DFT results

Formula, Symmetry, System, Theory, Remark, Substitution energy [eV]
beta-tin nitride, -, "Al atom occupying a Sn lattice site, sublattice concentration 1/12", PET-OMat-S (machine-learned potential), -, -1.99
Ga4ScAlN6, Cm, "P atom occupying a N lattice site (site 2 of 6), sublattice concentration 1/18", DFT (PBE), -, 3.27
Na2LiSbO4, P-6m2, "In atom occupying a Li lattice site, ε_biaxial = -1%, strain plane (0001) in the ordered-cell basis, doping level 1/4", PBE+D3, doubtful: it includes the strain energy of another functional's geometry, -0.72
MgSc4CdAl2, R-3m, "Ag atom occupying a Mg lattice site, sublattice concentration 1/4", DFT (LDA), -, -0.25
RhPtO4, Cmmm, "Fe substituting for Pt, 1 in 4", DFT (LDA), doubtful: it includes the strain energy of another functional's geometry, -2.48
titanium aluminide (TiAl), P-3m1, "vanadium atom occupying a Ti lattice site, sublattice concentration 1/18", PET-OMat-S (machine-learned potential), -, 0.46
TaMoS2Se2, P-6m2, "Fe atom occupying a Mo lattice site, ε_biaxial = -3%, strain plane (0001) in the ordered-cell basis, doping level 1/4", PW91, doubtful: it includes the strain energy of another functional's geometry, 2.81
InAlSb2, R3m, "S atom occupying a Sb lattice site (next to 3 Al and 1 In), sublattice concentration 1/14", PBE+D3, doubtful: it includes the strain energy of another functional's geometry, -0.05
CuIn2Al3O8, P1, "Sn atom occupying an In lattice site (site 2 of 2), sublattice concentration 1/4", RPBE, doubtful: it includes the strain energy of another functional's geometry, 1.40
Cs2FI, P4/mbm, "S substituting for I, 1 in 8", DFT (PBEsol), -, 2.59
CuPt-type InAlP2, -, "Mg atom occupying an In lattice site, sublattice concentration 1/7", DFT (PBE), -, 0.16
VFeCoGe, F-43m, "Ta substituting for V, 1 in 8", DFT (PBE), -, 0.17
silver iodide (AgI), I4/mmm, "S atom occupying an I lattice site, -0.8% biaxial strain in the (001) plane, 1/16 doping", DFT (PBEsol), -, 1.07
ZrNi4Sn, F-43m, "Ga atom occupying a Sn lattice site, sublattice concentration 1/4", DFT (r2SCAN), -, -0.32
ZrTiO4, I-4m2, "Sc substituting for Ti, under -1% of biaxial strain in the (001) plane, 1 in 5", DFT (PBEsol), -, 1.41
ilmenite-type zinc metagermanate, -, "Mg atom occupying a Zn lattice site, sublattice concentration 1/8", revPBE+D3(BJ), doubtful: it includes the strain energy of another functional's geometry, -3.03
Al3N2As, Cm, "Ge substituting for As, 1 in 5", SevenNet-l3i5 (machine-learned potential), -, 1.11
Al4TeSeS2, P3m1, "Zn atom occupying an Al lattice site (site 3 of 4), sublattice concentration 1/16", MACE-MPA-0 (machine-learned potential), doubtful: it includes the strain energy of another functional's geometry, 0.55
ScGe2SbTe5, P3m1, "Mg atom occupying a Sb lattice site, sublattice concentration 1/4", rev-vdW-DF2, doubtful, -1.24
silver aluminum telluride (AgAlTe2), R-3m, "Bi atom occupying a Te lattice site, sublattice concentration 1/14", DFT (PBEsol), -, 1.13
L10 PdAu, P4/mmm, "In substituting for Pd, 1 in 16", DFT (r2SCAN), doubtful: it includes the strain energy of another functional's geometry, -1.31
Mg2TiSiO6, R3, "B atom occupying a Si lattice site, sublattice concentration 1/4", DFT (PBEsol), -, 3.78
Pb2ScTaO6, Amm2, "Al substituting for Pb, 1 in 6", DFT (PBE), -, -0.53
copper germanium selenide (Cu2GeSe3), Cm, "Bi atom occupying a Ge lattice site, sublattice concentration 1/5", DFT (PBEsol), doubtful: it includes the strain energy of another functional's geometry, 0.45
Be8Cu2MgCd, P-4m2, "Au atom occupying a Cu lattice site, sublattice concentration 1/8", DFT (PBE), -, -0.39
PdNiSi2, Pmn2_1, "In atom occupying a Si lattice site (site 2 of 2), sublattice concentration 1/16", DFT (r2SCAN), -, 0.53
In3Ga2As2Sb3, Cm, "Si atom occupying an As lattice site (next to 3 Ga and 1 In), sublattice concentration 1/6", PBE+D3(BJ), doubtful: it includes the strain energy of another functional's geometry, 0.93
β-gallium selenide, -, "Zn atom occupying a Ga lattice site, -0.8% biaxial strain in the (0001) plane, 1/16 doping", PBE+D3, doubtful: it includes the strain energy of another functional's geometry, 0.62
Al5PAs2Sb2, P1, "Ge atom occupying an As lattice site (site 1 of 2), sublattice concentration 1/6", PET-OMat-S (machine-learned potential), -, 1.34
hexagonal Na3P, P63/mmc, "Si substituting for P, 1 in 6", RPBE, -, 2.20
M'-yttrium tantalate, P2/c, "Cl atom occupying an O lattice site (4-fold site), sublattice concentration 1/16", DFT (r2SCAN), doubtful: it includes the strain energy of another functional's geometry, 5.60
InGa2P3, P3m1, "Sn atom occupying a Ga lattice site (site 1 of 2), sublattice concentration 1/8", SevenNet-0+D3(BJ) (machine-learned potential), -, 0.63